DFT results

[DFT (r2SCAN)] rhombohedral Pd4Cd3 [R-3, No. 148]: formation energy = -0.42 eV/atom
[DFT (r2SCAN)] orthorhombic Hg3ZnS4 [Amm2, No. 38], Imm2 order: formation energy = -0.37 eV/atom
[DFT (LDA)] tetragonal BaMoSe4 [I41/a, No. 88] (remark: doubtful: it includes the strain energy of another functional's geometry): formation energy = -0.73 eV/atom
[DFT (r2SCAN)] orthorhombic LaTaN2O [Fmmm, No. 69]: formation energy = -2.25 eV/atom
[DFT (r2SCAN)] trigonal VCrMo2C2N2 [P-3m1, No. 164]: formation energy = -0.39 eV/atom
[MACE-MPA-0 (machine-learned potential)] MgNiPI [Pmm2]: formation energy = -0.34 eV/atom
[rev-vdW-DF2] rhombohedral SrLi2Au2Al2 [R-3m, No. 166]: formation energy = -0.48 eV/atom
[hybrid DFT (HSE06)] rhombohedral HfTi2V2N5 [R3m, No. 160] (remark: doubtful: it includes the strain energy of another functional's geometry): formation energy = -1.46 eV/atom
[PET-OMat-S (machine-learned potential)] tetragonal La3RhS2 [I4/mmm, No. 139]: formation energy = -1.64 eV/atom
[DFT (LDA)] orthorhombic Sc4SbTe3 [Pmm2, No. 25] (remark: doubtful: it includes the strain energy of another functional's geometry): formation energy = -1.25 eV/atom
[hybrid DFT (HSE06)] orthorhombic TaPt2Pd [Pmmn, No. 59] (remark: doubtful: it includes the strain energy of another functional's geometry): formation energy = -0.83 eV/atom
[r²SCAN+rVV10] triclinic C10H12P2 [P-1, No. 2] (remark: doubtful: it includes the strain energy of another functional's geometry): formation energy = -0.02 eV/atom
[SCAN+rVV10] Sn2CdS3 [I4/mmm]: formation energy = -0.52 eV/atom
[DFT (r2SCAN)] trigonal Ba3Mg2Cu2Sb4 [P-3m1, No. 164]: formation energy = -0.89 eV/atom
[WC] AlB6As7 [R3]: formation energy = 0.00 eV/atom
[PBEsol+D3(BJ)] MgZnO2 [C2/m] (remark: doubtful: it includes the strain energy of another functional's geometry): formation energy = -2.14 eV/atom
[WC] monoclinic K5AuCl4 [C2/m, No. 12] (remark: doubtful: it includes the strain energy of another functional's geometry): formation energy = -1.70 eV/atom
[DFT-PBEsol] tetragonal AuAgSn4 [P4/mmm, No. 123]: formation energy = -0.07 eV/atom
[DFT-PBEsol] orthorhombic Zn3STe2 [C222, No. 21]: formation energy = -0.35 eV/atom
[LAK] ScV2B6 [P63/mmc] (remark: doubtful: it includes the strain energy of another functional's geometry): formation energy = -0.80 eV/atom
[PET-OMat-S (machine-learned potential)] tetragonal Pt8Ge [I4/mmm, No. 139]: formation energy = -0.11 eV/atom
[rVV10] triclinic C6H22Br4N2Sn [P-1, No. 2]: formation energy = -0.37 eV/atom
[rMS-RPBEl] Hf2Ga2C [R-3m]: formation energy = -0.59 eV/atom
[GAM] monoclinic Fe2PdPtTe8 [C2/m, No. 12] (remark: doubtful: it includes the strain energy of another functional's geometry): formation energy = 0.20 eV/atom
[RPA@PBEsol] tetragonal TiFe2Cd [P4/mmm, No. 123] (remark: doubtful: it includes the strain energy of another functional's geometry): formation energy = 0.02 eV/atom
[DFT-PBEsol] rhombohedral TaCu [R-3m, No. 166]: formation energy = 0.27 eV/atom
[MACE-MPA-0 (machine-learned potential)] B13P2 [R-3m]: formation energy = -0.01 eV/atom [experiment: formation enthalpy = -167 kJ/mol (298 K)]
[DFT-PBEsol] tetragonal V2CrIr2CuGa2 [P-4m2, No. 115]: formation energy = -0.33 eV/atom
[hybrid DFT (HSE06)] tetragonal Ag2MgSiTe4 [I-4, No. 82]: formation energy = -0.39 eV/atom
[PET-OMat-S (machine-learned potential)] Ca2MgPd4Ga3 [P-4m2]: formation energy = -0.72 eV/atom
[hybrid DFT (HSE06)] Y2ScAlN4 [Cmmm]: formation energy = -1.54 eV/atom
[DFT-PBEsol] CaCu2Al [P63/mmc]: formation energy = -0.25 eV/atom